DFT results

r2SCAN predicts that interstitial hydrogen near the interface between amorphous Y₂O₃ and the underlying amorphous SiO₂ (5.6 Å inward from interface 2 in amorphous Y₂O₃, bonded to 1 O + 1 Y at q = +1 and to 4 Y at q = -2) (remark: one site in one model; one charge is only metastable; the glass itself may hold the carrier; its depth differs with its charge; the same calculation in HSE06 missed its lab check) has a -1/-2 trap level above the valence band edge of amorphous Y₂O₃ of 4.63 eV.
transition-state theory on RPBE//r2SCAN+rVV10 gives the reaction O-H* + GeI4 → O-GeI3* + HI (first ligand exchange) on hydroxylated monoclinic HfO₂ (1̄11) with terminal and bridging OH densities of 2.3 and 2.3 nm⁻² respectively (calculated in a cell of 1.31 square nanometers) (remark: r2SCAN+rVV10 missed its lab check on barriers; the saddle may be that of another motion; this method's largest rise lies between other states) a log10 of the reaction rate per free site (s⁻¹) from the gas phase at 1 Torr and 200 °C of -12.7, a log10 of the reaction rate per free site (s⁻¹) from the gas phase at 1 Torr and 300 °C of -10.7 and a log10 of the reaction rate per free site (s⁻¹) from the gas phase at 1 Torr and 400 °C of -9.2.
r2SCAN+rVV10 predicts that the reaction Cl(g) → Cl(surface) on Cl adsorbed on clean diamond C(100)-2×1 with unbuckled dimers, 7.9 atoms/nm² (simulation cell with a 1.01 nm² cross-section parallel to the surface) (remark: this method missed its lab check on metals; r2SCAN+rVV10's magnetism here may be an artefact) has a ΔEr averaged over coverage from 0 to this value of -3.48 eV.
DD-RSH-CAM + a hydrogenic model with r2SCAN's band mass predicts that Li on Bi's site in BiSbTe3 [P2/m] (an ordered alloy) (remark: an unsure finite-size correction; spin-orbit coupling matters here, and is left out; this method missed its lab check) has a (-/0) acceptor level above the valence band of 0.00 eV, a (-/0) acceptor level below the conduction band of 0.47 eV, a (2-/-) double acceptor level above the valence band of 0.00 eV and a (2-/-) double acceptor level below the conduction band of 0.47 eV.
harmonic transition-state theory on RPBE//rev-vdW-DF2 predicts that the reaction AlH3(N(CH3)3)* → AlH3* + N(CH3)3* on Mo(110) precovered with 2.9 (CH3)3CN per nm² (1.75 nm² of surface per periodic cell) (remark: only an estimate, as no saddle converged; may be too fast, as any rise to the separated fragments isn't counted) has a base-10 logarithm of the reaction probability per incident gas molecule at 300 °C, if not blocked by the layer of -4.8.
r2SCAN predicts that a Zn atom (bonded to 4 O; to 5 O without the defect; 2.52 Å from the defect) at interstitial H (charge -1; as a hydroxyl; nearest metals Zn at 2.5 Å, Zn at 2.5 Å, In at 2.7 Å, Zn at 2.7 Å and Zn at 2.8 Å) in amorphous In-Ga-Zn oxide (In:Ga:Zn = 1:1:4) (remark: such values missed their lab check; a learned potential made the glass; metals trap two of the electrons, and in HSE06 such forms are almost never as stable as charge +1; includes a lasting rearrangement of the glass) has a ⁶⁷Zn C_Q of -15.1 MHz and a quadrupolar asymmetry parameter ηQ of 0.86.
r2SCAN ΔSCF on r2SCAN+rVV10 geometries predicts that an O atom (in C5H7O2; bonded to C, and to Y of the surface) of reacted acetylacetone (enol) (split into C5H7O2 (on Y) and H (on O)) on clean Y₂O₃(111) (bixbyite, space group Ia-3) (adsorbate coverage of 0.52 per nm²) (remark: not checked against measurements; other products may be lower) has a ΔBE(O 1s) relative to gas-phase acacH (O bonded to C) of -0.61 eV, an initial-state part of the O 1s shift (relative to O bonded to C in gaseous Hacac) of 0.74 eV and a screening (final-state) part of the O 1s binding-energy shift vs. O bonded to C in gas-phase acetylacetone of -1.35 eV.
r2SCAN+rVV10 predicts that the reaction Zr(N2H4)* + 4 F* → ZrF4(N2H4)(g) at the added Zr atom (originally bonded to 6 F) on β-ZrF4(100) with one added ZrF4 unit (1.54 nm² cell) (remark: not checked against measurements) has a desorption energy of the volatile etch product of 3.23 eV.